Computed values

r2SCAN gives P substituting for Co at the Σ9 (221)[1-10] symmetric tilt grain boundary of fluorite CoSi2 (2.36 solute atoms/nm²) (remark: the solute's site lies off the boundary plane) a shortest P-Si distance of 2.27 Å, a Bader charge of the P solute of -1.70 e and an expansion normal to the boundary, relative to the clean one of 0.14 Å.